Simulation summary

| crystal | symmetry | theory | formation enthalpy [eV per atom] |
|---|---|---|---|
| Mg2OS | No. 59 | r2SCAN | -2.3 |